DFT results

Compound  System  Functional  Result
polar o-Hf0.5Zr0.5O2 with 6.25% of the cations replaced by Gd and 1.56% of the O sites left vacant as compensation  on a (001) polar-phase template at 0% epitaxial strain, in its own energetically favored orientation, one Hf15Zr15Gd2O63 quasirandom configuration  r²SCAN+rVV10  Bader charge of Gd (average) 2.20 e; Bader charge of Hf (average) 2.73 e; Bader charge of Zr (average) 2.69 e; Bader charge of O (average) -1.36 e
tetragonal (P42/nmc) ZrO2 with Gd on 6.25% of the cation sites and compensating vacancies on 1.56% of the O sites  clamped to the polar phase's (001) plane at -2% biaxial strain, in its own lowest orientation, one quasi-random Zr30Gd2O63 cell  r²SCAN+rVV10  Bader charge of Gd (average) 2.22 e; Bader charge of Zr (average) 2.69 e; Bader charge of O (average) -1.35 e